Computed values

Within r2SCAN, a (10$\bar{1}$0) slab of rhombohedral BaPtF$_{6}$ [R$\bar{3}$m, rhombohedral] (terminated by F over 2 F and BaPt) is found to have a specific surface energy of 0.34 J/m^2.
Within r2SCAN, a (01$\bar{1}$8) slab of rhombohedral CaVO$_{3}$ [R$\bar{3}$c, rhombohedral] (terminated by O over CaVO) is found to have a specific surface energy of 1.00 J/m^2.
The (101) surface of CaMgPb [Pnma] (ending in Pb over Ca) was studied in r2SCAN, where its specific surface energy equals 0.72 J/m^2.
Within r2SCAN, a (01$\bar{1}$2) slab of rhombohedral BaAg$_{6}$F$_{12}$ [R$\bar{3}$m, rhombohedral] (terminated by 2 F (out of AgF$_{2}$) over Ag (out of AgF$_{2}$) and 2 F) is found to have a specific surface energy of 0.39 J/m^2.